First-principles data

Formula  Case  Method  Remark  Ga 2p3/2 core-level shift with respect to the substrate line [eV]
amorphous InGaZnO4 with 6.9 OH per nm²  surface Ga atom (bonded to H and 3 O; 1.0 Å below the adsorbate-free surface's top heavy atom) beside reacted SiH(NMe2)3 (split into C6H18N3Si (on O) and H (on Ga)), coverage 0.86 per nm²  HSE06 ΔSCF on r²SCAN+rVV10 geometries  its lab check passed, but had no case like this; one small patch, and a learned potential made the glass; the surface is metastable, as it has a lower form; other products may be lower  0.20